Computed values

the aqueous cleavage of the Si-Si bond of Si(SiH3)2(OH)-SiH3 (a cluster model of silicon) by HF with acetic acid (3 further explicit waters, etchant at 1 mol/L, its parts already together, associative path) was studied in r²SCAN-D4/SMD//B3LYP-D4 (remark: this method missed its lab check), where its Gibbs energy barrier at 25 °C (largest rise from the reactants or any minimum reached first) equals 87.6 kJ/mol and its log10 of the Eyring rate per bond in s⁻¹ (25 °C, 1 mol/L of preassociated etchant) equals -2.6.
Within HSE06 on r²SCAN geometries, an O atom (bonded to 2 In and 1 Ga; 3.57 Å from the defect) at interstitial H (charge -1; as a hydroxyl; nearest metals Ga at 2.4 Å, In at 2.6 Å, In at 2.7 Å, Ga at 2.7 Å and Ga at 2.9 Å) in InGaZnO$_{4}$ in a low-density amorphous state at 5.53 g/cm³ (remark: such values missed their lab check; a learned potential made the glass; metals trap two of the electrons, and in HSE06 such forms are almost never as stable as charge +1) is found to have a quadrupole coupling C_Q of ¹⁷O of 3.56 MHz.
Within ωB97M-V//ωB97X-D3(BJ), the gas-phase dissociative electron attachment e⁻ + SiH2(OMe)2 → SiH2(OMe) + OCH3⁻ (remark: not checked against measurements) is found to have a thermochemical threshold energy at 0 K of 3.56 eV.
The band of the Si-H stretch of SiH3 bonded to Ge (2 modes per cell) at the reacting site after the step Si2H6(g) → SiH3* + SiH3* (at two bonded surface atoms (bare Ge and bare Ge)) on otherwise H-saturated Si(110) surface (simulation cell of 1.3 nm²) was studied in rev-vdW-DF2 (remark: not checked against measurements; the product may have lower forms), where its infrared intensity (per cell, field normal to the surface) equals 0.1 km/mol.
Within ωB97M-V//ωB97X-D3(BJ), gaseous Hf(SMe)3 (name: tris(methanethiolato)hafnium) (remark: not checked against measurements; a ground state's spin is unsure) is found to have an adiabatic electron affinity of 0.76 eV.
Within PBEsol ΔSCF on r²SCAN+rVV10 geometries, a C atom (in C6H18HfN3; bonded to 3 H and N; one of 6 alike) of the adsorbed product of the step O-H* + Hf(NMe2)4 → O-Hf(NMe2)3* + HNMe2 on hydroxyl-covered monoclinic ZrO$_{2}$($\bar{1}$11) with a bridging OH density of 4.5 × 10¹⁴ cm⁻² (0.75 nm⁻² coverage) (remark: not checked against measurements; the product may have lower forms) is found to have a core-level C 1s binding-energy shift (relative to C bonded to 3 H and N in gaseous Hf(NMe2)4) of -0.93 eV.
Within TASK on r²SCAN geometries, GaAs (F-43m) at 6.25% N occupancy of the As site (1.4×10²¹ N atoms per cm³) (neutral dopants arranged periodically, fixed undoped r2SCAN cell, without spin-orbit interaction) (remark: not checked against measurements) is found to have a number of free carriers per dopant in the host's bands of 0.00.
Within harmonic transition-state theory on optB88-vdW//rev-vdW-DF2, the surface reaction C$_{2}$H$_{6}$_ads → C$_{2}$H$_{5}$_ads + H_ads on single-crystal Ir(111) (remark: the same calculation in rev-vdW-DF2 missed its lab check on barriers) is found to have a log10 of the forward rate constant in s⁻¹ (200 °C) of 6.0, a log10 of the forward rate constant in s⁻¹ (300 °C) of 7.0, a log10 of the forward rate constant in s⁻¹ (400 °C) of 7.7, a log10 of the backward rate constant in s⁻¹ (300 °C, per site at unit coverages) of 6.7 and a log10 of the reaction probability per collision from the gas (300 °C) of -4.5.
Within scalar-relativistic ωB97M-V, the isolated neutral Sr–W diatomic system (lowest-lying state found, measured from the free-atom dissociation limit) (remark: not checked against measurements; lacks spin-orbit coupling, which matters here) is found to have an interaction energy (1.8 Å apart) of 6.880 eV, an interaction energy (2 Å apart) of 3.181 eV, an interaction energy (2.2 Å apart) of 1.497 eV, an interaction energy (2.4 Å apart) of 0.475 eV, an interaction energy (2.6 Å apart) of -0.364 eV and an interaction energy (2.8 Å apart) of -0.796 eV.
Within optB88-vdW on rev-vdW-DF2 geometries, an ordered monolayer of the thiol C11H24OS (R-SH → RS* + ½ H2, R = 11-hydroxyundecyl) on bare Cu(100) substrate (3.94 × 10¹⁴ molecules/cm², 1 per cell) (remark: not checked against measurements; without the metal adatoms that real thiolates bind) is found to have a reaction energy per molecule (from the uncoated surface and the gas, negative if favourable) of -2.74 eV.
The reaction C5H7O2* + H2O → Hacac + OH* at a full inhibitor layer of acetylacetone (enol) (bound by Hacac + OH* → C5H7O2* + H2O; 2.8 per nm²) on native copper oxide modeled as Cu$_{2}$O(100) with 5.6 bridging OH nm⁻² (supercell area of 1.43 nm²) was studied in r²SCAN+rVV10, where its length of the new O-Cu bond in the product equals 1.85 Å.
Within scalar-relativistic Hartree-Fock, the isolated neutral Fe–Tc diatomic system (most stable electronic state found within the spin-unrestricted approach) (remark: unlike r2SCAN's) is found to have a net number of unpaired spins (1.8 Å apart) of 1 and a net number of unpaired spins (2 Å apart) of 1.
Within rev-vdW-DF2, the surface reaction CH$_{3}$CH$_{2}$CH$_{2}$CH$_{3}$_ads → CH$_{3}$CH$_{2}$CH$_{2}$CH$_{2}$_ads + H_ads on single-crystal Pt(111) (remark: not checked against measurements) is found to have a reaction energy (each species adsorbed separately) of -0.10 eV.
Lead on the carbon site in 3C-SiC [F$\bar{4}$3m] was studied in DFT (r2SCAN) (remark: this charge state isn't settled), where its Bader charge of the Pb atom (defect charge +3) equals -0.38 e and its Bader charge of the Pb atom (defect charge +2) equals -0.78 e.
the gas-phase dissociation nacnac → CH3NC(CH3)CHC(CH3)NCH2 + H (parent molecule: the neutral radical of the N,N'-dimethyl-2,4-pentanediiminato ligand) was studied in B2GP-PLYP-D3(BJ)//ωB97X-D3(BJ) (remark: not checked against measurements; spin-contaminated), where its bond dissociation energy at 0 K equals 1.87 eV.
The reaction B-O + HF → B-F + H-O of one molecule with one B-O bond in B/P co-doped amorphous silica (3 B and 2 P per 14 Si, Si$_{28}$B$_{6}$P$_{4}$O$_{75}$ supercell) (one typical site, d(B–O) = 1.36 Å, ∠B–O–Si = 127°, attacked B coordination 3 O, leaving O coordination 1 B + 1 Si) was studied in rev-vdW-DF2 on r²SCAN+rVV10 geometries (remark: not checked against measurements; the glass is a bond-switching model), where its energy of the molecule beside the bond before it reacts (relative to the free gas and the empty glass) equals -0.60 eV.